DFT results

| formula | system | method | remark | result |
|---|---|---|---|---|
| gas-phase reaction Al(NEtMe)3 + HF → AlF(NEtMe)2 + HNEtMe | - | PBE0-D3(BJ) | not checked against measurements | reaction enthalpy at 298 K -103.7 kJ/mol; reaction entropy at 298 K and 1 bar 40 J/(mol K) |
| ZB GaAs | substitutional hydrogen on the arsenic site, off-centre H configuration, q = +2, n_def = 1 × 10^20 cm^-3, phonon–electron scattering omitted | HSE06 (partly with r2SCAN force constants) + T-matrix and Boltzmann transport | the same calculation in r2SCAN missed its lab check on dopants that give free carriers; the defect's scattering is probably a little low; rough, as an atom is too loosely held to be harmonic | mean phonon-defect scattering rate (0.5 THz) 0.44 ns⁻¹; mean phonon-defect scattering rate (1 THz) 10 ns⁻¹; mean phonon-defect scattering rate (1.5 THz) 89 ns⁻¹; mean phonon-defect scattering rate (2 THz) 130 ns⁻¹; mean phonon-defect scattering rate (3 THz) 100 ns⁻¹; mean phonon-defect scattering rate (4 THz) 85 ns⁻¹ |